Simulation summary

HSE06 predicts that Mg$_{3}$Mn$_{2}$HgS$_{6}$ (space group #156) (remark: not the ground state) has a volume per atom of 23.2 Å³/atom. optB88-vdW predicts that PbSi4C (space group Imm2) (-3.6% uniaxial strain along [010]) has a volume per atom of 19.8 Å³/atom. PBEsol predicts that Ag2CuVTe4 (space group P-42m) has a volume per atom of 28.5 Å³/atom. PET-MAD-S 1.6 (machine-learned potential) predicts that ZrAu$_{5}$Sb (space group #123) has a volume per atom of 20.7 Å³/atom. PBEsol gives Rb$_{2}$Cd$_{2}$F$_{4}$BrCl (space group #107) (at 2 GPa) a volume per atom of 20.8 Å³/atom. mBEEF gives MgCdO2 (space group R-3m) (+1% biaxial strain in the (0001) plane) a volume per atom of 11.4 Å³/atom. HSE06 gives VTiSi$_{2}$C$_{4}$ (space group #156) a volume per atom of 11.2 Å³/atom. r2SCAN gives MgCdHg$_{2}$S$_{4}$ (space group #121) a volume per atom of 25.0 Å³/atom. TPSS predicts that TaNiGa (space group #216) (-2% biaxial strain in the (001) plane) has a volume per atom of 15.1 Å³/atom. HSE06 gives Nb$_{2}$V$_{3}$Fe (space group #166) a volume per atom of 14.3 Å³/atom. PBEsol predicts that TaMoRuPt (space group Pmmm) has a volume per atom of 15.1 Å³/atom. r2SCAN predicts that Hg2Zn4TeSSe4 (space group C2) has a volume per atom of 25.2 Å³/atom. r2SCAN gives PbCdSe$_{2}$ (space group #166) (+2% uniaxial strain along [0001]) a volume per atom of 26.3 Å³/atom. PET-OMAD-S (machine-learned potential) predicts that TaNbAsP (space group #7) has a volume per atom of 16.3 Å³/atom. PBEsol predicts that InAl2As3 (space group Imm2) (at 1 GPa) has a volume per atom of 24.2 Å³/atom. LDA gives Zr3Pd4Bi2As2 (space group I-42m) a volume per atom of 21.5 Å³/atom.